{"formula": "ScHf₂Zr₃N₆(010) surface", "sg": "No. 12", "case": "14.4 Å thick", "xc": "r2SCAN+SOC", "E_vac − EF [eV]": 2.98}
{"formula": "SrRuSi2", "sg": "P21/m", "case": "(100) surface, 9.0 Å film", "xc": "mBEEF", "E_vac − EF [eV]": 2.46}
{"formula": "Rb2LaOsO6", "sg": "Fm-3m", "case": "(110) surface, 12.1 Å film", "xc": "HSE12s", "E_vac − EF [eV]": 3.86}
{"formula": "Ca2NiCuSn4", "sg": "Amm2", "case": "(010) surface, 4.4 Å film", "xc": "r2SCAN", "remark": "doubtful", "E_vac − EF [eV]": 3.55}
{"formula": "Ag5Cu4", "sg": "P-3m1", "case": "(10-11) surface, 9.5 Å film", "xc": "r2SCAN+SOC", "E_vac − EF [eV]": 4.27}
{"formula": "Nb₃MoRu₂", "case": "(010)-cut slab, ~13 Å thick ({110} of the parent cubic lattice), outermost Ru replaced by Rh", "xc": "r2SCAN", "E_vac − EF [eV]": 4.42}
{"formula": "VNiGe(001) surface", "sg": "No. 11", "case": "20.1 Å thick", "xc": "HSE06", "E_vac − EF [eV]": 4.13}
{"formula": "SnGe7C2", "sg": "I-4m2", "case": "(100) surface, 3.7 Å film", "xc": "HSE06", "remark": "doubtful", "E_vac − EF [eV]": 4.13}
{"formula": "Y₂Pt₂In(100) surface", "sg": "No. 127", "case": "7.7 Å thick", "xc": "r2SCAN+SOC", "E_vac − EF [eV]": 3.27}
{"formula": "ordered RuGe₀.₅Si₀.₅(001) surface", "sg": "No. 4", "case": "14.3 Å thick", "xc": "r2SCAN", "E_vac − EF [eV]": 4.58}
{"formula": "La₂PtAl₆Si₄(10-11) surface", "sg": "No. 166", "case": "3.6 Å thick", "xc": "HSE06", "E_vac − EF [eV]": 4.10}
{"formula": "RuPdGa2", "sg": "P4/mmm", "case": "(110) surface, 4.3 Å film", "xc": "r2SCAN", "E_vac − EF [eV]": 4.80}
{"formula": "In5Sn", "sg": "R32", "case": "(10-10) surface, 4.9 Å film", "xc": "HSEsol", "E_vac − EF [eV]": 4.23}
{"formula": "Ir₂Co₃Ag(11-20) surface", "sg": "No. 156", "case": "4.0 Å thick", "xc": "r2SCAN", "E_vac − EF [eV]": 4.49}
{"formula": "NbRuP(010) surface", "sg": "No. 62", "case": "7.4 Å thick", "xc": "HSE06", "E_vac − EF [eV]": 4.42}
{"formula": "Ca₃AuSn₃Ge₂(10-10) surface", "sg": "No. 189", "case": "19.6 Å thick", "xc": "PBEsol", "E_vac − EF [eV]": 3.10}